Simulation summary

monoclinic Cd3SSeTe4Zn3 (Cm, no. 8) | r2SCAN | hole conductivity effective mass (directional harmonic mean) 0.241 m₀
monoclinic Cl6HgPdTl2 (C2/m, no. 12) | HLE17 (remark: doubtful) | hole conductivity effective mass (directional harmonic mean) 2.446 m₀
Cu2CdGeSTe3 (Cm) | r2SCAN+D3(BJ) (remark: doubtful: the gap is so narrow that the bands may be inverted) | hole conductivity effective mass (directional harmonic mean) 0.171 m₀
monoclinic AuBrCl3Na5 (Cm, no. 8) | PBEsol (remark: doubtful) | hole conductivity effective mass (directional harmonic mean) 1.091 m₀
K2AuI2Br3 (P1) | mBEEF (remark: doubtful) | hole conductivity effective mass (directional harmonic mean) 0.305 m₀
triclinic AgAl2CuSTe3 (P1, no. 1) | r2SCAN | hole conductivity effective mass (directional harmonic mean) 0.370 m₀ | Hill shear modulus 23.36 GPa | VRH Young's modulus 61.59 GPa | energy relative to the composition-weighted average of Cu2Al2STe3 and Ag2Al2STe3 in their C2 forms 8.143 meV/atom | Poisson's ratio (Voigt–Reuss–Hill average) 0.318 | vL (polycrystal) 4.171 km s⁻¹
orthorhombic Ag2SSrTe (Cmcm, no. 63) | BEEF-vdW | hole conductivity effective mass (directional harmonic mean) 0.246 m₀
monoclinic Pb6Se5Te (C2/m, no. 12) | r2SCAN (remark: doubtful) | hole conductivity effective mass (directional harmonic mean) 0.136 m₀
CaS2O6 (R3) | OFR2 (remark: doubtful) | hole conductivity effective mass (directional harmonic mean) 3.289 m₀
rhombohedral At3Sb (R-3, no. 148), 2D sheet, 1-layer | r2SCAN+D3(BJ) | hole conductivity effective mass (directional harmonic mean) 1.089 m₀
tetragonal Bi2BrIO2 (P4mm, no. 99), 2D sheet, 2 ML | rVV10 | hole conductivity effective mass (directional harmonic mean) 0.501 m₀
monoclinic Ge3PbSSeTe2 (Cm, no. 8) | MGGAC (remark: doubtful) | hole conductivity effective mass (directional harmonic mean) 0.314 m₀
LaLu2AlO6 (Pmn21) | PBEsol | hole conductivity effective mass (directional harmonic mean) 1.763 m₀
Cs2AlHF4 (P4/mmm) | PBEsol (remark: doubtful) | hole conductivity effective mass (directional harmonic mean) 4.470 m₀
BaMo2O6 (C2/m) | OFR2 (remark: doubtful) | hole conductivity effective mass (directional harmonic mean) 2.044 m₀
monoclinic AlGaSSe2 (Cc, no. 9) | r2SCAN | hole conductivity effective mass (directional harmonic mean) 1.189 m₀ | Hill shear modulus 22.53 GPa | VRH Young's modulus 55.17 GPa | energy relative to the composition-weighted average of Ga2SSe2 and Al2SSe2 in their Imm2 forms 2.750 meV/atom | Poisson's ratio (Voigt–Reuss–Hill average) 0.224 | vL (polycrystal) 4.021 km s⁻¹
monoclinic BrCaO (C2/m, no. 12) | PBEsol (remark: doubtful) | hole conductivity effective mass (directional harmonic mean) 2.050 m₀
hexagonal Ca3STe2 (P6_3/mmc, no. 194) | r2SCAN | hole conductivity effective mass (directional harmonic mean) 0.390 m₀
monoclinic AsSSe2Tl3 (Cm, no. 8) | PBEsol | hole conductivity effective mass (directional harmonic mean) 0.292 m₀ | maximum zone-centre phonon frequency ω_max of the modelled cell 335.2 cm^-1 | energy relative to the composition-weighted average of Tl3AsSe3 and Tl3AsS3 in their R3m forms 1.768 meV/atom
rhombohedral C2CaF6O6S2 (R-3, no. 148), 2D sheet, 1-layer | r2SCAN+D3(BJ) (remark: doubtful) | hole conductivity effective mass (directional harmonic mean) 4.187 m₀
trigonal Cl3Hg8IN4 (P-3m1, no. 164) | PBEsol | hole conductivity effective mass (directional harmonic mean) 0.637 m₀ | Hill shear modulus 10.42 GPa | VRH Young's modulus 29.52 GPa | maximum zone-centre phonon frequency ω_max of the modelled cell 705.1 cm^-1 | Poisson's ratio (Voigt–Reuss–Hill average) 0.417 | vL (polycrystal) 3.136 km s⁻¹
Cs3KH4S2Se2 (P1) | r2SCAN+D3(BJ) | hole conductivity effective mass (directional harmonic mean) 1.145 m₀
monoclinic AgBi3Na2S8Zr (C2/m, no. 12) | PBEsol | hole conductivity effective mass (directional harmonic mean) 0.307 m₀ | energy relative to the composition-weighted average of Ag3Bi3ZrS8 and Na3Bi3ZrS8 in their R-3m forms 7.728 meV/atom
monoclinic MoS3SeW (P2/m, no. 10), 2D sheet, 2 ML | r2SCAN+D3(BJ) | hole conductivity effective mass (directional harmonic mean) 1.250 m₀